crystal  case  theory  remark  transition level above valence band of amorphous InGaZnO4 (+2/+1) [eV]
O vacancy with 2 of its neighboring O swapped for 2 N, near the a-SiO2/a-InGaZnO4 interface  0.7 Å into the amorphous InGaZnO4 from interface 2  DFT (r2SCAN)  one site in one model; its depth differs with its charge; the same calculation in HSE06 missed its lab check  0.18